When vacancy-mediated migration of Ag in Ir (No. 225) (Ir-site substitutional–vacancy pair, vacancy also on the Ir site) is calculated with PBEsol on r2SCAN geometries (remark: the same calculation in r2SCAN missed its lab check on differences between solutes), the intrinsic diffusion activation energy (equilibrium vacancies) is 4.35 eV and the activation energy for diffusion with a frozen-in vacancy concentration is 2.51 eV.
We ran RPBE//rev-vdW-DF2 on SiH₂OC(CF₃)(CHC(CF₃)(O))_ad → hfac_ad + SiH₂_ad at the ruthenium (0001) surface (hfac: hexafluoroacetylacetonate) (remark: not checked against measurements) and found that its reaction energy with each species adsorbed separately is -0.08 eV.
When interstitial H in a-InGaZnO₄ at a reduced density of 5.53 g/cm³ (net charge +1, hydroxide with Ga–O = 1.91 Å, Zn–O = 2.01 Å, In–O = 2.41 Å, shortest noncovalent H···O distance 1.7 Å) is calculated with r2SCAN (remark: a learned potential made the glass; this method's wavenumbers just missed their lab check), the harmonic vibrational frequency of the O-H stretch is 3064 cm-1, the oxygen–hydrogen bond length is 0.996 angstrom and the Bader charge on H is 0.62 e.
We ran optB88-vdW//rev-vdW-DF2 on CoI/CoAl(110) with mixed Al/Co termination (remark: the same calculation in rev-vdW-DF2 missed its lab check; the program warned about an electronic state) and found that its ΔE_f (vs. Co(s), HI(g), H₂(g)) is -0.99 eV.
We ran CCSD(T)-corrected RPA+rSE//r2SCAN+rVV10 on EtOH adsorbed on α-cristobalite SiO2(101) with 4.9 single silanols per nm² (coverage 0.61 × 10¹⁴ cm⁻², molecular state) (remark: this method missed its lab check) and found that its ΔE_ads (negative means binding) is -0.81 eV.
We ran r2SCAN+rVV10 on perovskite SrTiO3 ((111) film at 0% biaxial strain, space group R3c) (remark: not checked against measurements; its symmetry isn't settled) and found that its effective coordination number (ECN) of titanium is 5.9, its Δr_max(Ti) from the ideal site is 0.06 angstrom and its Δr_max(O) from the ideal site is 0.11 angstrom.
We ran rev-vdW-DF2 on the band of the N-C stretch of CH3 bonded to N (mixed with the rock of CH3 bonded to C; the lower in wavenumber of 2 such; 2 modes per cell) at the reacting site after the step Hf(NEtMe)4 → Hf(NEtMe)3* + NEtMe* on unpassivated Si(100) reconstructed into asymmetric dimers with p(2×2) periodicity (1.2 nm² per periodic cell) (remark: the product may have lower forms) and found that its intensity-weighted band centre (harmonic) is 959 cm-1.
We ran RPBE ΔSCF on r2SCAN+rVV10 geometries on an F atom (in FSi; bonded to Si) of reacted SiF2 (split into FSi (on Ni and Si) and F (on Si)) on clean (010) face of orthorhombic NiSi (Pnma, shortest axis b) (surface coverage 0.89 nm⁻²) (remark: not checked against measurements; the thin slab distorts; the surface is metastable, as it has a lower form; other products may be lower) and found that its F 1s BE shift (after adding the work function of the surface without adsorbates, reference: F attached to Si in SiF₂ vapor) is -3.51 eV.
When the reaction Cu(hfac)(cod)* → Cu(cod)* + hfac* on Cu(111) (cod: 1,5-cyclooctadiene, hfac: hexafluoroacetylacetonate) is calculated with harmonic transition-state theory on rev-vdW-DF2 (remark: this method missed its lab check on barriers; a lower minimum than the products' lies just after the saddle; no saddle was found on the path), the common logarithm of the rate constant of the back reaction in s⁻¹ per site, at 300 °C and unit coverages is 11.2.
When GaN (No. 186) (wurtzite, (0001)[11̄00] shear at a fixed hydrostatic pressure of 8 GPa, other stress components relaxed, stress and strain relative to the hydrostatic state) is calculated with r2SCAN, the enthalpy per atom relative to the unsheared state at a shear strain of 1.4% is 0.7 meV atom⁻¹, the enthalpy per atom relative to the unsheared state at a shear strain of 3.5% is 4.0 meV atom⁻¹, the enthalpy per atom relative to the unsheared state at a shear strain of 7% is 16.1 meV atom⁻¹, the enthalpy per atom relative to the unsheared state at a shear strain of 10.5% is 36.0 meV atom⁻¹, the enthalpy per atom relative to the unsheared state at a shear strain of 14% is 63.1 meV atom⁻¹ and the enthalpy per atom relative to the unsheared state at a shear strain of 17.5% is 96.8 meV atom⁻¹.
We ran ωB97M-V/SMD//B3LYP-D4 on the fourth transition state in the aqueous cleavage of the Si-N bond of SiCl(OH)2-NHSiH3 (a cluster model of nitride with leftover Cl) by water (3 further explicit waters, in pure water, associative path; at this point: Si-N breaks) and found that its Si–N(leaving group) Wiberg bond index is 0.17, its IAO net charge q(Si) of the central atom is 1.76 e and its IAO charge on the leaving N is -0.98 e.
When scandium-doped Hf₀.₅Zr₀.₅O₂ in the polar Pca2_1 phase, Sc on 6.25% of cation sites with compensating V_O on 1.56% of O sites (fully relaxed at zero stress, one Hf₁₅Zr₁₅Sc₂O₆₃ special quasirandom structure, uniform switching path that exchanges the polar and spacer layers) is calculated with r2SCAN+rVV10 (remark: another path to the same state is lower), the saddle-point volume per cation site is 35.72 Å3 and the calculated band-gap energy (at the transition state) is 4.13 eV.
When Pt on C's site in 3C-SiC (F-43m) (charge +2, no free-carrier scattering, 1e20 defects/cm³) is calculated with r2SCAN + T-matrix and Boltzmann transport (remark: this method missed its lab check on dopants that give free carriers; the defect's scattering is probably a little low), the lattice thermal conductivity κ_L at 200 K is 195 W/m-K, the lattice thermal conductivity κ_L at 400 K is 142 W/m-K and the lattice thermal conductivity κ_L at 600 K is 110 W/m-K.
We ran RPBE ΔSCF on r2SCAN+rVV10 geometries on a surface Ti atom (bonded to 5 N, and to O of the adsorbate; 0.5 Å above the adsorbate-free surface's top heavy atom) beside reacted N2O (split into N2 (on Ti) and O (on Ti)) on pristine TiN(100) (surface coverage 0.86 nm⁻²) (remark: its lab check passed, but had no case like this; its calibration, in a metal, may not carry over; other products may be lower) and found that its binding energy of the Ti 2p3/2 photoemission line (zero at the Fermi level, calibrated using one measured line) is 455.03 eV.
We ran PBEsol on calcium-doped HfO₂ in the polar Pca2_1 phase, Ca on 3.12% of cation sites with compensating V_O on 1.56% of O sites ((111) layer strained biaxially by +2%, random alloy modelled by a single Hf₃₁CaO₆₃ SQS, no domain walls, long axis as 1 and polarization direction as 3, fluorite taken as the nonpolar reference) (remark: not checked against measurements) and found that its stiffness matrix element C44 is 78 GPa, its stiffness matrix element C55 is 65 GPa and its stiffness matrix element C66 is 102 GPa.
We ran rev-vdW-DF2 with HSE06 band edges on interstitial W in ferroelectric TaLiO₃ (No. 161) (chemical potentials referenced to the elemental phases) (remark: a lower state may be missing; an unsure finite-size correction; the guest may have taken a host atom's site; not checked against measurements) and found that its E_form (E_F at midgap) is -1.52 eV and its preferred defect charge q with the electron chemical potential at mid-gap is 6 e.
We ran B2GP-PLYP-D3(BJ)//ωB97X-D3(BJ) on the gas-phase dissociation InCl2(NSi2H6) → InCl(NSi2H6) + Cl (remark: not checked against measurements) and found that its ΔE_diss(0 K) is 3.74 eV.
When Mg+Ti co-substituted AlN in the zinc blende structure (cation site fractions: Mg 4.17%, Ti 4.17%) (σ = 0, single SQS configuration, Al₄₄Mg₂Ti₂N₄₈) is calculated with LDA (remark: not checked against measurements), the energy above the wurtzite phase is 58.5 meV per formula unit.
We ran r2SCAN+rVV10 on a lone Rh adatom on Mo(110) with 0.5 ML of O preadsorbed at threefold hollows in a (2×1) pattern (remark: this method missed its lab check on metal adatoms; one such structure, met by chance) and found that its adsorption energy from the free atom, once it has entered or rearranged the surface is -4.997 eV.
When tetragonal (P4mm) KNbO₃(001) sandwiched between SrO-terminated SrRuO₃(001) electrodes under short-circuit conditions (single-domain NbO₂-terminated slab, 17 cation layers thick, cubic perovskite SrRuO₃ constrained to the slab's in-plane lattice, abrupt contacts) is calculated with PBEsol on r2SCAN+rVV10 geometries (remark: not checked against measurements; carriers spilled into the film in r2SCAN+rVV10, so barriers and fields reflect a pinned band edge, not the interface), the E_⊥ in the film (normal to the film plane, negative if opposing P) is -1.6 MV/cm.
We ran r2SCAN on a Ga atom (bonded to 5 O; 4.00 Å from the defect) at an O vacancy (charge 0; the missing O was bonded to 1 Ga and 2 Zn; nearest metals Ga at 1.6 Å, Zn at 1.7 Å, Zn at 1.7 Å, Zn at 3.0 Å and Zn at 3.2 Å) in amorphous 5:1:3 indium-gallium-zinc oxide (remark: not checked against measurements; a learned potential made the glass; with the core hole its sign may differ) and found that its initial-state Ga 1s binding energy relative to the average for gallium in the defect-free film is 0.20 eV and its change in the atom's initial-state Ga 1s binding energy on introducing the defect is -0.01 eV.
When an added fluorine atom in amorphous W₂N (in one cell, at the most stable site, with nearby atoms W 2.22, W 2.26, N 2.42, N 2.47, N 2.52, W 2.58 Å away) is calculated with r2SCAN (remark: a most stable site has a host atom moved to another place, and a lower one may have been missed; a learned potential made the glass), the F Bader charge is -0.77 e, the estimated fluorine partial volume v_F is 2.7 Å3 and the largest single-atom displacement in the host matrix (species: N) is 2.05 angstrom.
We ran r2SCAN on HSE06 geometries on a substitutional C impurity at the N site in wurtzite AlN (No. 186) (charge 0, spin 1/2, about Cs symmetry, nucleus: Al with 4 N at 1.89 to 1.91 Å, 2.98 Å from the atom with the most spin) and found that its quadrupole coupling constant C_Q(²⁷Al) is 2.75 MHz and its net unpaired spin inside the atomic Voronoi polyhedron is -0.001 electrons.
We ran r2SCAN on an O atom (bonded to 1 In, 1 Ga and 2 Zn; 3.62 Å from the defect) at interstitial H (charge +1; as a hydroxyl; nearest metals Zn at 2.5 Å, Zn at 2.5 Å, In at 2.7 Å, Zn at 2.7 Å and In at 3.0 Å) in amorphous 2:1:3 indium-gallium-zinc oxide (remark: not checked against measurements; a learned potential made the glass; without the cell's charged background, about 0.2 eV higher per unit of positive charge; with the core hole its sign may differ) and found that its initial-state O 1s binding energy relative to the average for oxygen in the defect-free film is 0.37 eV and its change in the atom's initial-state O 1s binding energy on introducing the defect is 0.07 eV.